PBE+D3(BJ) gives TaWSSe3 (P3m1) (-2% uniaxial strain along [11-20]) an average lateral strain of 0.349 %. DFT (PBEsol) predicts that trigonal MoGeC₂ (P3m1) (uniaxial strain ε = +1.5% along [0001]) has an average lateral strain of -0.429 %. DFT (PBEsol) predicts that trigonal CdHgS₂ (P3m1) (uniaxial strain ε = +2% along [11-20]) has an average lateral strain of -0.750 %. PBE+D3(BJ) gives hexagonal BiVS₄ (P-6m2) (uniaxial strain ε = +2.4% along [1-100]) an average lateral strain of -1.077 %.